Simulation summary

We ran DFT (r2SCAN) on the Y₄ZnAl₃ (110) surface [P4/mmm, no. 123] (t_film = 5.0 Å) and found that its surface energy per unit area is 1.11 J m⁻².
We ran DFT-PBEsol on a (100) surface slab of Fe₃Pt (approximately 7 Å thick, with Mo on the outermost Fe sites) and found that its workfunction is 5.05 eV.
When the NaAuC₂ (110) surface [P4/mmm, no. 123] (t_film = 7.9 Å) is calculated with PBEsol+D3, the EA is 3.74 eV.
We ran HISS on the K₂CuVSe₄ (100) surface [Fddd, no. 70] (t_film = 5.5 Å) and found that its calculated band gap is 1.31 eV.
We ran WC on v_Se⁰ (site 4 of 4) in MgPbSn₄Se₆ [P2/m, no. 10] (24-atom supercell, referenced to the pure elements) (remark: doubtful: it includes the strain energy of another functional's geometry) and found that its E_form is 2.31 eV.
We ran MACE-MPA-0 (machine-learned potential) on BaSr₂Au₃Zn₆Ga₃ [Fmm2, no. 42] (remark: doubtful) and found that its excess enthalpy over a mechanical mixture of I4mm BaAuZn₂Ga and I4mm SrAuZn₂Ga is 1.179 meV/atom.
When BaSrZn₂O₄ [Amm2, no. 38] is calculated with DFT-PBEsol, the electron effective mass m* is 0.32 m₀.
When the Ca₂MgPAs (110) surface [Cmc2₁, no. 36] (t_film = 12.2 Å) is calculated with r2SCAN+rVV10, the calculated direct band gap is 1.149 eV.
We ran DFT (r2SCAN) on CdSiP₂ [I-42d, no. 122] and found that its enthalpy of formation is -0.28 eV per atom. Measurements on it find a formation enthalpy of -108.8 kJ/mol.
We ran hybrid DFT (HSE06) on the Ca₄Ir (001) surface [I4₁/amd, no. 141] (t_film = 6.1 Å) and found that its workfunction is 3.01 eV.
When the (100) surface of InGa2P3 [C2] (5.9 Å film) is calculated with HISS+SOC, the EA is 4.48 eV.
We ran DFT (r2SCAN) on KBaSb [P6₃/mmc, no. 194] and found that its V/N is 39.1 Å^3/atom.
We ran DFT (r2SCAN) on the CoNiGe₂ (010) surface [Pmn2₁, no. 31] (t_film = 15.9 Å) and found that its D(E) averaged from about 0.2 eV below to about 0.2 eV above E_F is 0.585 states/eV per atom.
We ran r2SCAN+D3(BJ) on a 2D sheet of MgAl₂Se₄ [R-3m, no. 166] (2-layer slab) and found that its ionization potential (IP) is 5.17 eV.
When the RuPtNi₂Al₂ (110) surface [P4mm, no. 99] (t_film = 9.9 Å) is calculated with DFT (LDA) (remark: doubtful: it includes the strain energy of another functional's geometry), the surface energy per unit area is 2.38 J m⁻².
We ran r2SCAN+SOC on the Hf₂Ti₃Ge₄ (010) surface [P2₁/c, no. 14] (t_film = 13.7 Å) (remark: doubtful: it includes the strain energy of another functional's geometry) and found that its surface energy per unit area is 2.18 J m⁻².
When Pb substituting for Sb in a sheet of CoSb2O3Br2 (25% Pb) is calculated with hybrid DFT (HSE06) (remark: not the ground state; doubtful), the ionization potential (IP) is 6.85 eV.
When the Y₆AsSe₅ (010) surface [C2/m, no. 12] (t_film = 6.0 Å) is calculated with PET-OMAD-S (machine-learned potential), the surface energy per unit area is 0.91 J m⁻².
When the MoVC₂ (10-10) surface [P-3m1, no. 164] (t_film = 5.0 Å) is calculated with DFT (r2SCAN), the D(E) averaged from about 0.2 eV below to about 0.2 eV above E_F is 0.458 states/eV per atom.
When a (100) surface slab of Ir₃Ni (approximately 8 Å thick, with Pt on the outermost Ir sites) is calculated with DFT-PBEsol, the net magnetic moment μ is 0.09 μ_B/atom.
When v_In⁰ in ScPd₅In₂ [I4/mmm, no. 139] (supercell of 32 atoms) is calculated with HSEsol, the D(E) averaged from about 0.4 eV below to about 0.4 eV above E_F is 0.304 states/eV per atom.
We ran DFT (r2SCAN) on LaSeO [Cmce] (remark: doubtful) and found that its harmonic average of the effective mass of holes over crystal directions is 0.562 m₀.
When a (110) surface slab of Sr₃CaZn₂ (approximately 8 Å thick, with Cd on the outermost Ca sites) is calculated with DFT (r2SCAN), the workfunction is 2.62 eV.
We ran r2SCAN+SOC on the Ca₂Pd₂Au₃ (001) surface [C2/m, no. 12] (t_film = 12.8 Å) and found that its surface energy per unit area is 1.18 J m⁻².
We ran DFT (r2SCAN) on the MgCd₂STe₂ (010) surface [Imm2, no. 44] (t_film = 6.6 Å) and found that its surface energy per unit area is 0.32 J m⁻².
We ran DFT-PBEsol on HfTi₂SiO₈ [Cmm2, no. 35] and found that its lowest zone-center optical phonon frequency (negative if imaginary) is -151.4 cm⁻¹.
When Mo_Mg⁰ in MgZr₂Mo [P4/mmm, no. 123] (supercell of 32 atoms) is calculated with DFT (r2SCAN), the D(E) averaged from about 0.4 eV below to about 0.4 eV above E_F is 0.936 states/eV per atom.
When the Sc₄SbTe₃ (100) surface [I4/mmm, no. 139] (t_film = 11.6 Å) is calculated with DFT (r2SCAN), the mean nearest-neighbour distance is 2.885 Å, the vertical distance between the film's topmost and bottommost nuclei is 9.465 Å and the smallest interatomic separation is 2.804 Å.
When RuFe2Al3 [P4/mmm] is calculated with SevenNet-l3i5 (machine-learned potential), the elastic stiffness c44 is 104.8 GPa, the ν_H is 0.286, the polycrystalline longitudinal sound velocity is 6.832 km/s, the polycrystalline transverse sound velocity is 3.739 km/s and the elastic-constant Debye temperature T_D is 538.3 K.
We ran DFT-PBEsol on a neutral La interstitial in Sr2LaNbN4 [Pmn21] (32-atom cell) and found that its total spin magnetic moment of the cell is 0.927 μ_B and its largest local magnetic moment (spin contribution) is 0.027 μ_B.
When the VW₂Si₆ (001) surface [C222, no. 21] (t_film = 6.4 Å) is calculated with DFT-PBEsol, the D(E) averaged from about 0.2 eV below to about 0.2 eV above E_F is 0.628 states/eV per atom.
When v_Zr⁰ (next to 4 Hf and 8 Zr) in HfZr₆In [P4/mmm, no. 123] (supercell of 32 atoms) is calculated with HSE12, the D(E) averaged from about 0.4 eV below to about 0.4 eV above E_F is 0.808 states/eV per atom.